Computed values

HSE06 run on Cd2P3Cl [C2/c] finished: calculated least direct gap = 2.36 eV